Q: What does B3LYP-D4/C-PCM with 12 explicit outer waters give for [CuBr2]⁻ dissolved in water (linear, singlet)?
A: The mean Cu–Br bond distance is 2.305 Å, the total number of HBs donated to the outer solvating waters is 0.00 and the number of HOH···solute hydrogen bonds from the outer waters is 5.